Calculated properties

We ran RPBE//rev-vdW-DF2 on the reaction MoO2(acac)2* → MoO2(acac)* + acac* on Mo(110) precovered with 1.7 acac per nm² (1.75 nm² cell, acac: acetylacetonate) (remark: the layer rearranges into a higher form than its reference, and a lower one may exist; the search may have missed a lower arrangement of the layer) and found that its activation barrier from the adsorbed reactant is 0.91 eV, its energy of the transition state relative to the gas-phase reactant is -0.30 eV and its energy of the transition state less that on the clean surface, both relative to the gas is 2.22 eV.
When the reaction Ru(Me-amd)2(CO)2* → Ru(CH3NC(CH3)NCH2)(Me-amd)(CO)2* + H* on Ru(0001) precovered with 10.1 H per nm² (1.59 nm² cell, Me-amd: N,N'-dimethylacetamidinate) is calculated with RPBE//rev-vdW-DF2 (remark: a stray imaginary mode, so a lower structure may lie near; the search may have missed a lower arrangement of the layer; the reactant is unbound in this method, so this means little), the activation barrier from the adsorbed reactant is 0.69 eV.